According to hybrid DFT (HSE06), interstitial O at the interface between SiO2 and Si0.75Ge0.25(001) strained to the Si lattice (located 1.9 Å inside the amorphous SiO2 layer from interface 1, coordinated by 1 Ge + 2 Si at charge +1 and by 2 Si at charge -2) (remark: one site in one model; this method missed its lab check) has an isotropic Ge-73 hyperfine coupling of the atom with the most spin (charge state -1) of -35.6 MHz.